Simulation summary

Cs$_2$RbKClF$_3$ (Pm) by GGA-PBEsol -> bulk modulus 12 GPa